First-principles data

monoclinic Ti4C3N in #12 by r2SCAN meta-GGA -> bulk modulus 273 GPa
alpha-quartz-type gallium arsenate in #152 by r2SCAN meta-GGA -> bulk modulus 38 GPa